DFT results

* orthorhombic NbTa2MoC4 (space group Pmmm, No. 47): HSE06 (remark: doubtful: it includes the strain energy of another functional's geometry) energy of formation -0.50 eV per atom
* tetragonal SnLa4Se3 (space group I4/mmm, No. 139), +0.8% strain applied along the [100] axis: r2SCAN+SOC density of states within about 0.2 eV of the Fermi level 0.441 states/eV per atom
* orthorhombic AlGaZn2La (space group Imm2, No. 44): PET-OMat-S (machine-learned potential) (remark: without LO-TO splitting) top optical phonon 255 cm⁻¹
* TiTaRu2 (space group Cmcm): HISS calculated band gap 0.00 eV
* chalcopyrite AgTlSe2 (space group I-42d): PBEsol energy of formation -0.15 eV per atom
* rhombohedral Ga5PAs3Sb (space group R3m, No. 160), +0.75% strain applied along the [11-20] axis: PBEsol (remark: without LO-TO splitting) top optical phonon 347 cm⁻¹
* monoclinic Sn3Te2I2 (space group C2/m, No. 12): r2SCAN+rVV10 volume 36.6 Å³ per atom
* tetragonal Cd4SnSe5 (space group I-4, No. 82): MACE-MPA-0 (machine-learned potential) volume 32.0 Å³ per atom